Computed values

Q: What does vdW-DF2 give for LiSr2CuO4 (space group P4/mmm, No. 123)?
A: The ΔEf is -2.32 eV per atom.

Task: estimate the SevenNet-0 (machine-learned potential) result for Au2SiTe3 (space group Cm).
Answer: ΔEf -0.08 eV per atom

Task: estimate the HSE06 hybrid DFT result for Cu2HgSnS4 (space group I-42m) (remark: doubtful: it includes the strain energy of another functional's geometry).
Answer: ΔEf -0.39 eV per atom

Q: What does LAK give for NaC (space group I41/acd) (remark: doubtful: it includes the strain energy of another functional's geometry)?
A: The ΔEf is 0.01 eV per atom.
As measured, it has a formation enthalpy of 17.16 kJ/mol for Na2C2 (298 K).